First-principles data

compound & space group & system & functional & remark & highest zone-center phonon [cm-1] \\
\hline
Zr2AgAl & P4/mmm, no. 123 & - & PET-MAD-S 1.6 (machine-learned potential) & without LO-TO splitting & 311 \\
HfTiHg & P4/nmm, no. 129 & fixed HfTiAg cell & PET-OMAD-S (machine-learned potential) & without LO-TO splitting & 263 \\
YScInAl & P4mm & - & SevenNet-0 (machine-learned potential) & without LO-TO splitting & 194 \\
CaBi2O4 & C2/m, no. 12 & - & r2SCAN meta-GGA & without LO-TO splitting & 517 \\
ordered FrNaTe0.75Se0.25 & I4mm, no. 107 & +3% strain applied along the [110] axis & r2SCAN meta-GGA & without LO-TO splitting & 182 \\
Ru & - & -1.5% strain applied along the [11-20] axis & EAM (force field) & without LO-TO splitting & 320 \\
Nb3Mo3Ge2Si & P-62m, no. 189 & - & SevenNet-0 (machine-learned potential) & without LO-TO splitting & 370 \\
ordered Ba0.5Sr0.25Ca0.25S & P2/m, no. 10 & +2.25% strain applied along the [100] axis & DFT (PBEsol) & without LO-TO splitting & 245 \\